monoclinic Sr$_2$Mn$_2$P$_2$N (#12)
functional: r2SCAN
Neel temperature: 684 K
magnetic transition temperature (MFA): 1260 K
Curie-Weiss temperature θ$_{CW}$: -945 K
spin-wave bandwidth: 196 meV
speed of the fastest magnons: 61 km/s
min. magnon speed: 28 km/s

triclinic C$_{15}$H$_{15}$NO$_2$ (#2)
functional: r²SCAN+rVV10
d$_{NN}$(H–O): 0.98 Å
d$_{NN}$(H–N): 1.04 Å
d$_{NN}$(C–H): 1.08 Å
d$_{NN}$(C–O): 1.28 Å
nearest-neighbour C–C distance: 1.37 Å

orthorhombic Rh$_2$ZnIn$_2$ (#71)
functional: r2SCAN
stiffness matrix element C$_{11}$: 198 GPa
stiffness matrix element C$_{12}$: 120 GPa
stiffness matrix element C$_{13}$: 105 GPa
stiffness matrix element C$_{22}$: 242 GPa
stiffness matrix element C$_{23}$: 88.1 GPa
stiffness matrix element C$_{33}$: 189 GPa

orthorhombic Ti$_2$CuSi$_4$ (#63)
functional: r2SCAN
optical dielectric constant (real part, 633 nm): 6.9
imaginary relative permittivity (2nk) at 633 nm: 24

hexagonal Mg$_3$Pd (#194)
functional: r2SCAN
d$_{NN}$(Mg–Pd): 2.68 Å

orthorhombic ZrCu$_7$Al$_5$ (#44)
functional: r2SCAN
optical dielectric constant (real part, 633 nm): -3.4
imaginary relative permittivity (2nk) at 633 nm: 21

rhombohedral CsAgIn$_2$Cl$_8$ (#148)
functional: r²SCAN+rVV10
mean Bader atomic volume of cesium: 37.9 Å3
mean Bader atomic volume of silver: 19.2 Å3
mean Bader atomic volume of indium: 17.4 Å3
mean Bader atomic volume of chlorine: 31.4 Å3

X1-Nd$_2$SiO$_5$
functional: r2SCAN
bulk/shear modulus ratio: 2.14
v$_l$: 5.58 km/s
shear wave velocity: 2.99 km/s
average elastic wave velocity v$_m$: 3.34 km/s
θ$_D$: 414 K
minimum lattice thermal conductivity: 1.1 W/(m K)

FeCo₂AuN (#123)
functional: r2SCAN
remark: metallic, and in good metals electrons carry most of the heat
bulk/shear modulus ratio: 2.41
v$_l$: 5.33 km/s
shear wave velocity: 2.76 km/s
average elastic wave velocity v$_m$: 3.08 km/s
θ$_D$: 409 K
minimum lattice thermal conductivity: 1.2 W/(m K)

monoclinic Cs$_2$SiB$_4$S$_9$ (#5)
functional: r²SCAN+rVV10
mean Bader effective charge Q$_B$ of Cs: 0.86 e
mean Bader effective charge Q$_B$ of Si: 2.67 e
mean Bader effective charge Q$_B$ of B: 1.71 e
mean Bader effective charge Q$_B$ of S: -1.25 e

trigonal Pa(SO$_4$)$_2$Br (#164)
functional: HSE06
theoretical minimum direct energy gap: 2.64 eV
theoretical E$_g$ (with SOC): 2.34 eV
theoretical direct gap E$_g$,dir with spin-orbit coupling included: 2.34 eV

Mg2InN (Cmcm)
functional: r2SCAN
electric field gradient (EFG) V$_{zz}$ at indium nuclei: 7.33 ×10²¹ V/m²
asymmetry parameter η of the In EFG tensor: 0.96
magnitude of e²qQ/h at the In site: 137 MHz
maximum indium nuclear quadrupole resonance (NQR) frequency: 21.0 MHz
electric field gradient (EFG) V$_{zz}$ at nitrogen nuclei: -1.96 ×10²¹ V/m²
asymmetry parameter η of the N EFG tensor: 0.26

monoclinic Ca$_2$Rh$_2$Sn (#15)
functional: r2SCAN
nearest-neighbour Rh–Rh distance: 2.54 Å
d$_{NN}$(Rh–Sn): 2.64 Å
d$_{NN}$(Ca–Rh): 3.02 Å

tetragonal ScAg$_8$ (#139)
functional: r2SCAN
wavelength of the reflectance dip: 550 nm
reflectance at the dip minimum: 48 %

Ti2VO6 (Pnnm)
functional: r²SCAN+U
mean atomic spin moment of vanadium including its induced spin density: 1 μ_B

trigonal Zr$_8$Al$_2$C$_3$N$_3$ (#164)
functional: r2SCAN
plasma energy: 2.62 eV
root-mean-square Fermi velocity: 3.89 ×10⁵ m/s
ρ$_{0λ}$ product: 29.4 ×10⁻¹⁶ Ω m²
min. plasma freq.: 1.90 eV
largest principal value of ω$_p$: 2.91 eV
electrical resistivity times electron mean free path (ρ·λ) for transport along the best axis: 24.4 ×10⁻¹⁶ Ω m²

Hf4InGaC2 (P-6m2)
functional: r2SCAN
electric field gradient (EFG) V$_{zz}$ at indium nuclei: -25.7 ×10²¹ V/m²
asymmetry parameter η of the In EFG tensor: 0.00
magnitude of e²qQ/h at the In site: 479 MHz
maximum indium nuclear quadrupole resonance (NQR) frequency: 79.9 MHz
electric field gradient (EFG) V$_{zz}$ at gallium nuclei: -17.1 ×10²¹ V/m²
asymmetry parameter η of the Ga EFG tensor: 0.00

tetragonal Fe$_2$Ni$_9$Sb (#123), Sb-121 Mossbauer data
functional: r2SCAN
Sb IS vs. InSb: 2.95 mm/s
electric quadrupole interaction parameter eQV_zz for antimony: -2.89 mm/s
electric field gradient (EFG) V$_{zz}$ at antimony nuclei: 6.60 ×10²¹ V/m²
asymmetry parameter η of the Sb EFG tensor: 0.00

tetragonal ZrNbAu (#129)
functional: r2SCAN
ρλ along the worst axis: 16.7 ×10⁻¹⁶ Ω m²

K2(N3)Cl (P4/mbm)
functional: HSE06
theoretical minimum direct energy gap: 5.07 eV
theoretical E$_g$ (with SOC): 5.07 eV

monoclinic CuAu$_2$Zn$_6$ (#12)
functional: r2SCAN
Cu 3d orbital occupancy per atom: 9.8
normalized first moment of the occupied Cu 3d projected density of states about E$_F$: -3.18 eV
Au 5d orbital occupancy per atom: 9.8
normalized first moment of the occupied Au 5d projected density of states about E$_F$: -5.62 eV
Zn 3d orbital occupancy per atom: 10
normalized first moment of the occupied Zn 3d projected density of states about E$_F$: -8.04 eV

orthorhombic Mg$_2$Ru$_5$GaB$_2$ (#26)
functional: r2SCAN
density of electronic states at ε$_F$: 0.68 per eV per atom

SrRh2Sn2 (I4/mmm)
functional: r2SCAN
ΔE$_f$: -0.67 eV per atom

monoclinic PtInGa$_3$ (#11)
functional: r2SCAN
Pt 5d orbital occupancy per atom: 8.9
normalized first moment of the occupied Pt 5d projected density of states about E$_F$: -4.25 eV
In 5s orbital occupancy per atom: 1.2
normalized first moment of the occupied In 5s projected density of states about E$_F$: -4.95 eV
In 5p orbital occupancy per atom: 1.7
normalized first moment of the occupied In 5p projected density of states about E$_F$: -3.97 eV